Computed values

| Formula | Symmetry | System | Functional | Remark | Result |
|---|---|---|---|---|---|
| glassy InGaZnO₄ | - | O atom (neighbours Ga at 1.98 Å (which has 4 O), In at 2.13 Å (5 O), Zn at 2.16 Å (5 O), In at 2.20 Å (5 O); 2.27 Å from the defect) at an O vacancy (charge +2; the missing O was bonded to 1 In, 2 Ga and 1 Zn; nearest metals Ga at 2.3 Å, In at 2.4 Å, Ga at 2.5 Å, Ga at 2.8 Å and Zn at 2.9 Å) | r²SCAN with a full core hole | such values missed their lab check; a learned potential made the glass | oxygen K-edge absorption threshold shift ΔE relative to the same atom in the absence of the defect 0.13 eV; O K-edge absorption centroid shift relative to the same atom without the defect 0.60 eV |
| Cu_n cluster (n = 3) on Si(100)-(2×1) precovered with one OH + H pair per dimer, all OH on a single side of the dimer row | - | no reaction with the surface | r²SCAN+rVV10 | this method missed its lab check; an atom lies within the surface; rests on an intact structure that is metastable against reacting with the surface; the flat form isn't level | energy of the heaped or upright form less the flat-lying form 0.14 eV |
| gaseous ZrOCl2 | - | name: dichlorooxozirconium | ωB97M-V//ωB97X-D3(BJ) | not checked against measurements | ionization energy without geometry relaxation 11.41 eV; IE_ad 10.61 eV; EA (vertical) 1.83 eV; EA (adiabatic) 2.01 eV; vertical detachment energy of the anion 2.14 eV |
| wurtzite GaN | P63mc | Zr migration by the vacancy mechanism, path: the lowest for long-range travel, on Ga's site, paired with a vacancy of Ga, charge -2 | r²SCAN | a rival form or path lies close; not checked against measurements | activation volume for migration (positive when the barrier increases with pressure) 3.6 Å³; strain derivative of the migration barrier for biaxial strain in the (001) plane (tensile positive) 53 meV/%; min. dE_m/dε over orientations (uniaxial stress ∥ [100], tensile ε > 0) 9 meV/%; largest (most positive) strain coefficient of the migration energy among orientations, under uniaxial tension along [100] 28 meV/% |